Computed values

formula; space group; case; functional; remark; result
Sc4CoNi3; P4/mmm; (110) surface plane, 6.6 Å slab; HSE06; -; "DOS near E_F (about ±0.2 eV) 0.416 states/eV per atom; spin polarisation near the Fermi level -0.25 %; maximum local spin moment 1.628 Bohr magnetons"
In2AuCoSb2; -; film with its surfaces parallel to the (11-20) planes, ≈9-Å-thick layer with the outermost In substituted by Sn, indices in the ordered crystal's lattice basis; HSE06; -; DOS near E_F (about ±0.2 eV) 0.447 states/eV per atom
SrCa4Mg; P4/mmm; (110) surface, 8.5 Å film; r2SCAN+SOC; -; DOS near E_F (about ±0.2 eV) 1.106 states/eV per atom
MnFeAl; P4/nmm; -; r2SCAN; -; "DOS near E_F (about ±0.2 eV) 0.475 states/eV per atom; spin polarisation near the Fermi level -23.96 %; maximum local spin moment 3.530 Bohr magnetons"
VMo4Ge3; I4/mcm; (101) surface plane, 10.9 Å slab; r2SCAN; -; DOS near E_F (about ±0.2 eV) 0.681 states/eV per atom
Pd3AuCu; C2/c; -; PBEsol; -; DOS near E_F (about ±0.2 eV) 1.110 states/eV per atom
full-Heusler MgPd2Sb; -; (110) surface plane, 11.4 Å slab; LDA; -; DOS near E_F (about ±0.2 eV) 0.370 states/eV per atom
La3As2S; Immm; -; GAM; -; DOS near E_F (about ±0.2 eV) 0.696 states/eV per atom
MnPt3; P63/mmc; (0001) surface plane, 11.2 Å slab; PBEsol; -; "DOS near E_F (about ±0.2 eV) 0.996 states/eV per atom; maximum local spin moment 3.895 Bohr magnetons"
Hf2CBi; P63/mmc; (11-20) surface plane, 5.1 Å slab; HSE06; -; DOS near E_F (about ±0.2 eV) 0.433 states/eV per atom
Ba2Cu2BiS5; C2/m; (010) surface plane, 8.1 Å slab; EV93; -; DOS near E_F (about ±0.2 eV) 0.525 states/eV per atom
Pd2InAl; -; (110) film, about 9 Å thick, with Zn for the outermost Al; WC; doubtful; DOS near E_F (about ±0.2 eV) 0.411 states/eV per atom